Nb5BGe3 [P63/mcm], neutral missing Nb atom (17-fold site), supercell of 36 atoms by r2SCAN meta-GGA → mean density of states in a window of roughly ±0.4 eV centred on EF 0.441 states/eV per atom
Au3Ag3In2 [P3m1], neutral missing In atom (next to 3 Ag and 6 In), relative to the pure elements, supercell of 32 atoms by HSE06 hybrid DFT (remark: doubtful: it includes the strain energy of another functional's geometry) → ΔEf -0.21 eV
Nb2B3 [C2/c] by DFT (PBEsol) → mean density of states in a window of roughly ±0.4 eV centred on EF 0.282 states/eV per atom
CrCuMn2O4F4 [Immm] by r2SCAN meta-GGA (remark: doubtful: it includes the strain energy of another functional's geometry) → formation enthalpy -2.14 eV per atom
HgSbAs(11-20) surface [R3m], 3.9 Å slab by TM → calculated band-gap energy 0.00 eV
Pb8Te(001) surface [I4/mmm], 7.5 Å slab by DFT (PBEsol) → electron work function 3.91 eV
Zr3Mn2Au [P4/mmm], neutral missing Zr atom (14-fold site), relative to the pure elements, supercell of 24 atoms by PET-OMat-S (machine-learned potential) → ΔEf 4.05 eV
Fe2Co2Pd, (101)-oriented film, thickness ≈ 11 Å, indices referred to the ordered cell by DFT (PBEsol) → net magnetic moment μ 1.84 μB per atom
wurtzite CdO by HSE06 hybrid DFT → calculated band-gap energy 1.10 eV; vs experiment: CdO (rock-salt, Fm-3m): band gap 0.8 eV (298 K, indirect)
Ca3ZnAl3Ge2 [P-62m] by r2SCAN meta-GGA → mean atomic volume 20.8 A^3/atom
Sc4PtCu2Al [R-3m], (11-20) surface, 11.5 Å film by SG4 → calculated band-gap energy 0.00 eV
ZrSnPtS6 [P3m1], In substituting for Zr, 1 in 4 by DFT-LDA → calculated largest Eg near the Fermi energy 0.496 eV, calculated HOMO-LUMO gap 0.000 eV
IrPt8 [I4/mmm] by optPBE-vdW → calculated band-gap energy 0.00 eV
TiNbMo2Al12 [I4/mmm], neutral Al vacancy (next to 8 Al and 4 Mo), 32-atom cell by r2SCAN meta-GGA → mean outward NN displacement Δr around the defect -0.032 Å, maximum host-atom displacement 0.088 Å
SiGe [Fmmm], (100) surface, 13.7 Å film, hydrogen-capped by HSE06 hybrid DFT → calculated band-gap energy 1.12 eV; vs experiment: Si0.5Ge0.5 (alloy, amorphous): optical gap 1.45 eV (film, hydrogenated a-Si,Ge:H, about 50 at.% Ge, glow discharge, Tauc plot)
AlNb2W5 [Pm] by MACE-MPA-0 (machine-learned potential) → mean atomic volume 16.3 A^3/atom
SnBiSe3(010) surface [P21/m], 4.0 Å slab by r2SCAN meta-GGA → average nearest-neighbour interatomic distance 2.625 Å, film thickness measured between the outermost atomic centers 2.841 Å, minimum atomic pair distance r_min 2.595 Å
Pd4Pt4Si3Ge [I4mm] by DFT (PBEsol) → density 12.59 g/cc, average nearest-neighbour interatomic distance 2.359 Å, a-axis length 5.364 Å, unit cell dimension c 12.50 Å, average distance d_avg from Ge to the 9 nearest atoms 2.621 Å, average distance d_avg from Si to the 9 nearest atoms 2.587 Å
Sc4SnGeO4 [Cmmm] by TPSS (remark: doubtful: it includes the strain energy of another functional's geometry) → energy relative to the composition-weighted average of Sc2SnO2 and Sc2GeO2 in their I4/mmm forms 2.387 meV per atom
SnGe2SeTe2 [Cm] by PET-OMat-S (machine-learned potential) → lowest q = 0 optical phonon frequency ν_opt (minus sign if imaginary) 41.35 cm-1
Sc2IrCo(110) surface [Fm-3m], 4.4 Å slab by HISS (remark: doubtful) → electron work function 3.30 eV
Zr6RuSe2 [P-62m] by PET-OMat-S (machine-learned potential) → shear modulus (VRH average) 52.73 GPa, isotropic Young's modulus in the Voigt–Reuss–Hill (VRH) scheme 137.1 GPa, second-order elastic constant C11 178.0 GPa, second-order elastic constant C12 76.34 GPa, second-order elastic constant C13 87.12 GPa, second-order elastic constant C33 171.5 GPa
BaGaGe [P63/mmc], Sr substituting for Ba (site 2 of 2), 1 in 12 by r2SCAN meta-GGA → substitution energy 0.12 eV
NbPd14Au [P4/mmm], neutral missing Pd atom (site 2 of 5), relative to the pure elements, supercell of 32 atoms by SevenNet-l3i5 (machine-learned potential) → ΔEf 0.65 eV